Calculated properties

According to rev-vdW-DF2, the band of the O-H stretch of hydrogen-bonded OH bonded to Hf and Si (one mode per cell) at the reacting site before the step O-HfCl3* + O → O-HfOCl2* + Cl (earlier: HfCl4 binds at O-H and loses Cl as HCl) on SiO$_2$(101) (α-cristobalite, 4.9 single silanols/nm²) (1.6 nm² surface cell) (remark: not checked against measurements) has an integrated IR absorption intensity per cell, polarised along the surface normal of 0.7 km/mol.